Simulation summary

## the transition state of the gas-phase reaction NH3 + Si(OCH3)(OSiH3)3 → Si(OH)(OSiH3)3 + CH3NH2, singlet path; second reactant: a molecular model of a methoxy group; surface modeled: silica
ωB97X-D3(BJ) results
d(C–N) of the forming bond: 2.09 Å
MBO(C···N) for the bond being formed: 0.40

## amorphous InGaZnO4 of low density (5.53 g/cm³), Zn atom (bonded to 4 O; 4.00 Å from the defect) at an O vacancy (charge 0; the missing O was bonded to 1 In, 1 Ga and 1 Zn; nearest metals Zn at 1.4 Å, Ga at 1.7 Å, In at 1.9 Å, Zn at 2.8 Å and Zn at 3.4 Å)
r2SCAN results
remark: not checked against measurements; a learned potential made the glass; with the core hole its sign may differ
initial-state chemical shift of the Zn 1s binding energy from its mean in the defect-free film: 0.09 eV
initial-state ΔBE(Zn 1s) vs. the same atom without the defect: -0.13 eV

## interstitial H at the coincidence interface of NiAl(110) with bcc Ta(110), area per solute 0.70 nm², surface cell ratio 2:3, relative rotation 0°, residual Ta strain 0.1% / 0.1%
RPBE results
remark: the same calculation in r2SCAN missed its lab check; an idealized interface, with no sites tried inside the Ta; the conductor would break within itself first
solute-induced change in the work of separation per solute atom in the Rice-Wang model, solute on the NiAl side after fracture (negative = embrittling): -0.07 eV

## gaseous Si(NHSiMe3), name: (trimethylsilylamido)silicon
B2GP-PLYP-D3(BJ)//ωB97X-D3(BJ) results
remark: not checked against measurements; a ground state's spin is unsure
EA_adiab: 0.25 eV
vertical electron detachment energy of the anion: 0.42 eV

## initially bare anatase TiO2(101), after replacing 1.7 O per nm² by 2 Br each, 1.16 nm² cell
r²SCAN+rVV10 results
mean Bader charge of added Br bonded to 2 Ti: -0.53 e
average Br–Ti distance for added Br with 2 bonded Ti neighbours: 2.627 Å

## β-ditantalum hydride in C222, no. 21, r2SCAN-optimized geometry with lattice parameters a < b < c
r2SCAN results
specific Sharvin conductance, (111) plane: 0.840 ×10¹⁵ S/m²

## tungsten (W) in Im-3m, no. 229, freestanding 1.19 nm (111) film, number of atomic layers N = 13
PBEsol + non-self-consistent spin-orbit coupling on rescaled r²SCAN geometries results
N(E_F): 0.656 states/(eV atom)

## bare Rh(111), C atom (bonded to 2 H and 2 C; C-C 1.52 Å) of intact adsorbed BuSH, coverage 1.01 per nm²
RPBE ΔSCF on r²SCAN+rVV10 geometries results
remark: not checked against measurements; at best metastable, as a reacted form is lower
core-level C 1s binding-energy shift (relative to C bonded to 2 H and 2 C in gaseous BuSH, 1.52 and 1.53 Å from its heavy neighbours, after adding the adsorbate-free surface's work function): -1.10 eV